[r2SCAN with HSE06 band edges] alpha-silicon nitride [P31c], Asᵢ, in the growth that favours it most, with chemical potentials relative to the elements of 0 eV for As (remark: a lower state may be missing; an unsure finite-size correction; not checked against measurements): formation energy with Fermi level at valence band top (charge +3) = 0.00 eV, formation energy with Fermi level at valence band top (charge -4) = 26.12 eV, formation energy with Fermi level at valence band top (charge -5) = 32.53 eV
[r2SCAN with HSE06 band edges] cubic zinc(II) selenide, As_{Se}, in the growth that favours it most, with chemical potentials relative to the elements of -0.22 eV for As and -1.48 eV for Se (remark: not checked against measurements): formation energy with Fermi level at valence band top (charge +1) = 1.34 eV, formation energy with Fermi level at valence band top (charge -1) = 1.73 eV, formation energy with Fermi level in mid gap = 0.52 eV